Calculated properties

formula & system & functional & remark & net Nb GPC at 400 °C [atoms/nm²] & net Si GPC at 400 °C [atoms/nm²] \\
\hline
thermally activated (plasma-free) ALD of NbSi₂ on NbSi₂(10-12) with Si termination, exposures in the order NbF₅, SiHCl₃, H₂ & doses: 10 Pa for 2 s then 100 Pa for 10 s then 100 Pa for 10 s, with 5 s purges & a mean-field microkinetic model on rev-vdW-DF2 (worse than guessing on published processes) & this model missed its lab check; some by-products' volatility is assumed; saturation is unsure, as dense layers rebuild the surface; no growth of NbSi2; that may be false, as this functional puts deposition too far uphill; the amount may depend on the film's assumed reach & 0.074 & 0.088 \\